DFT results

According to PBEsol, a La-on-Eu substitution in europium iron silicide EuFe2Si2 (I4/mmm) (1 out of 5) has a density of states within about 0.4 eV of the Fermi level of 1.718 states/eV per atom, a spin polarisation near the Fermi level of 59.48 %, a net spin moment of the cell of 24.23 μB and a largest spin moment on one atom of 6.592 μB.

According to HSE06, a La-on-Ca substitution in calcium palladium antimonide CaPd2Sb (Pnma) (1 out of 8) has a density of states within about 0.4 eV of the Fermi level of 0.233 states/eV per atom.

At the optB88-vdW level, Sc3CF3 (R-3) shows a density of states within about 0.4 eV of the Fermi level of 0.403 states/eV per atom.

According to PBEsol, an O-on-N substitution (next to 6 Ta) in Nb2Ta2CN3 (P-3m1) (16.7% O doping) has a density of states within about 0.4 eV of the Fermi level of 0.387 states/eV per atom.

According to HSE06, a Fe-on-Pt substitution in intermetallic PtAuAgZn (P4mm) (1 out of 8) has a density of states within about 0.4 eV of the Fermi level of 0.246 states/eV per atom, a spin polarisation near the Fermi level of -6.48 %, a net spin moment of the cell of 3.539 μB and a largest spin moment on one atom of 3.525 μB.

According to r2SCAN, a Sn-on-In substitution (12-fold site) in intermetallic Ag7Cu2In3 (Pm) (1 out of 9) has a density of states within about 0.4 eV of the Fermi level of 0.284 states/eV per atom.

According to r2SCAN+SOC, a neutral Se self-interstitial in scandium bismuth selenide Sc4BiSe3 (Pmmm) (supercell size: 32 atoms) has a density of states within about 0.4 eV of the Fermi level of 0.513 states/eV per atom.

At the SOGGA11 level, a Ge-on-Si substitution in platinum zinc silicide Pt2ZnSi2 (C2/m) (25% Ge doping) shows a density of states within about 0.4 eV of the Fermi level of 0.276 states/eV per atom.

According to WC, the zirconium molybdenum germanide ZrMoGe (Pnma) has a density of states within about 0.4 eV of the Fermi level of 0.496 states/eV per atom.

According to MS-B86bl, a Sc-on-Ta substitution in L12 Ir3Ta (Pm-3m) (1 out of 8) has a density of states within about 0.4 eV of the Fermi level of 0.454 states/eV per atom.

At the PBEsol level, Li substituting for Cu in ZrCuSi2 (P4/nmm) (1 in 8) shows a density of states within about 0.4 eV of the Fermi level of 0.372 states/eV per atom.

According to HSE06, the hafnium titanium nitride Hf5TiN5 (C2/m) has a density of states within about 0.4 eV of the Fermi level of 0.318 states/eV per atom.

According to HSE06, the zirconium copper germanide ZrCuGe (Pnma) has a density of states within about 0.4 eV of the Fermi level of 0.332 states/eV per atom.

At the HSEsol level, a neutral Ca-on-Au antisite in CaAu2Ge2 (I4/mmm) (25-atom cell) shows a density of states within about 0.4 eV of the Fermi level of 0.249 states/eV per atom.

According to PBEsol, a Cd-on-Zn substitution in antiperovskite ZnCo3C (25% Cd doping) has a density of states within about 0.4 eV of the Fermi level of 1.015 states/eV per atom, a spin polarisation near the Fermi level of -27.52 %, a net spin moment of the cell of 4.114 μB and a largest spin moment on one atom of 0.372 μB.

According to r2SCAN+SOC, a neutral Ta self-interstitial in Mo3TaS7Te (P3m1) (supercell size: 36 atoms) has a density of states within about 0.4 eV of the Fermi level of 0.216 states/eV per atom.

According to TM, P substituting for O in La5Sn3O (P63/mcm) (1 in 4) has a density of states within about 0.4 eV of the Fermi level of 0.640 states/eV per atom.

According to PBEsol, an As-on-Sn substitution in intermetallic RhSn2 (I4/mcm) (1 out of 16) has a density of states within about 0.4 eV of the Fermi level of 0.394 states/eV per atom.

At the HSE06 level, O substituting for C (next to 1 Hf and 5 Ti) in Hf2Ti3C4 (C2/m) (1 in 12) shows a density of states within about 0.4 eV of the Fermi level of 0.238 states/eV per atom.

According to HSE06, a neutral H interstitial in Hf2ZrPd9 (P4/mmm) (24-atom cell) (remark: doubtful: the average over energy may be far from the value at the Fermi level itself, and can even change the other way) has a density of states within about 0.4 eV of the Fermi level of 0.162 states/eV per atom.

According to PBEsol, a Ti-on-Nb substitution (7-fold site) in niobium selenide Nb5Se4 (I4/m) (1 out of 15) has a density of states within about 0.4 eV of the Fermi level of 0.545 states/eV per atom.

According to r2SCAN+SOC, A15 PdV3 has a density of states within about 0.4 eV of the Fermi level of 1.276 states/eV per atom.

At the LDA level, a Bi-on-W substitution (site 1 of 3) in intermetallic Ta3W3Mo (Cm) (1 out of 12) shows a density of states within about 0.4 eV of the Fermi level of 0.678 states/eV per atom.

At the BEEF-vdW level, the palladium nickel platinum germanide PdNi5PtGe4 (P3m1) shows a density of states within about 0.4 eV of the Fermi level of 0.540 states/eV per atom.